Computed values

According to DFT-r2SCAN, yttrium ruthenium silicide (YRu2Si2) (I4/mmm, No. 139) has a room-temperature resistivity of 15 micro-ohm cm.

According to DFT-r2SCAN, B20 AlPd has a room-temperature resistivity of 14 micro-ohm cm.

According to DFT-r2SCAN, scandium nickel silicide (ScNi2Si2) (I4/mmm, No. 139) has a room-temperature resistivity of 16 micro-ohm cm.

According to DFT-r2SCAN, copper beryllium silicide (CuBeSi) (P4/nmm, No. 129) has a room-temperature resistivity of 8 micro-ohm cm.

At the DFT-r2SCAN level, the Ti-Tc-Ru compound Ti2TcRu (P4/mmm, No. 123) shows a room-temperature resistivity of 10 micro-ohm cm.

At the DFT-PBEsol level, the Pt-Zn-Ga compound PtZnGa (F-43m, No. 216) shows a room-temperature resistivity of 9 micro-ohm cm.

At the DFT-PBEsol level, AsBr2Lu2 (P-3m1, No. 164) shows a room-temperature resistivity of 30 micro-ohm cm.

According to DFT-PBEsol, the Mg-Pt-Bi compound MgPtBi (F-43m, No. 216) has a room-temperature resistivity of 12 micro-ohm cm.